DFT results

| Crystal | Case | Functional | Intrinsic atomic orbital charge on Cu [e] | Mean intrinsic atomic orbital charge per glycinate ligand [e] | Intrinsic atomic orbital charge on the most positive H [e] | Spin population on Cu |
|---|---|---|---|---|---|---|
| Cu(C2H4NO2)3⁻ (aq) | distorted square pyramidal, doublet, ligand bound by 3 amine N and 2 carboxyl O; ligand, in any protonation state: glycinate | ωB97M-V/SMD//B3LYP-D4 with no outer waters | 1.34 | -0.78 | 0.339 | 0.69 |